DFT results

r²SCAN run on an O vacancy in a stack of amorphous Al2O3 between Mo(110) electrodes with 6.2 more O per nm², 9.6 Å from the electrode's outer plane at interface 2, in the amorphous Al2O3, at a site bonded to 3 Al, 8.9×10¹³ per cm² (remark: one site in one model; includes a wider rearrangement of the stack; not checked against measurements) finished: E^f at EF of the metal electrode, vs. O2 molecules = 6.37 eV, scavenging energy for moving this site's O to an interstitial site inside the electrode (negative = favourable) = 5.24 eV, segregation energy of this site's O to the nearer interface (negative = segregation favored) = 2.27 eV
PBEsol run on Ti vacancy in a stack of amorphous HfO2 and amorphous SiO2 between TiN(001) electrodes with 1.7 more O per nm², in the electrode's outer plane at interface 1 (with the amorphous HfO2), at a site bonded to 5 N + 1 O, 8.6×10¹³ per cm² (remark: one site in one model; not checked against measurements) finished: formation energy at the electrode's Fermi level (against hcp Ti) = 4.35 eV
HSE06 run on N-for-O substitution in the TiN(001)/a-HfO2/TiN(001) stack, 2.4 Å from the electrode's outer plane at interface 1, at a site bonded to 2 Hf + 1 Ti, 8.6×10¹³ per cm² (remark: one site in one model; includes another atom's leaving its site; includes a wider rearrangement of the stack; far spins add noise; not checked against measurements) finished: ΔEf at the gate-electrode Fermi level, N2 and O2 molecules as references = 1.72 eV
LAK run on O vacancy in a TiN(111)/orthorhombic Hf0.5Zr0.5O2/TiN(111) stack with 5.6 extra O atoms per nm², 7.1 Å from the electrode's outer plane at interface 1, in the orthorhombic Hf0.5Zr0.5O2, at a site bonded to 2 Hf + 1 Zr, 6.3×10¹³ per cm² (remark: one site in one model; not checked against measurements) finished: E^f at EF of the metal electrode, vs. O2 molecules = 6.18 eV, scavenging energy for moving this site's O to an interstitial site inside the electrode (negative = favourable) = 7.65 eV, O scavenging energy, site to pre-existing electrode N vacancy (negative if favorable) = 1.34 eV, segregation energy of this site's O to the nearer interface (negative = segregation favored) = 1.64 eV